When Zn_Sb (site 3 of 3) in ScGeSb₃Te₇ (P3m1) (1 out of 9) is calculated with r2SCAN (remark: doubtful: the moment doesn't fit the electron count, so bands are partly filled on this k-mesh), the total spin moment per cell is 0.556 μB and the largest local spin magnetic moment μ_spin is 0.100 μB. We ran LDA on Mn_Ir in NaPbIrH₆ (F4̄3m) (1 out of 4) and found that its total spin moment per cell is 2 μB and its largest local spin magnetic moment μ_spin is 1.834 μB. When Cd_Cu in delafossite LaCuO₂ (doped with 25% cadmium) is calculated with optB88-vdW, the total spin moment per cell is 0.960 μB and the largest local spin magnetic moment μ_spin is 0.168 μB. When V_Cs⁰ in Cs₂ZrO₃ (Cmcm) (36-atom simulation cell) is calculated with PBEsol, the total spin moment per cell is 0.999 μB and the largest local spin magnetic moment μ_spin is 0.073 μB.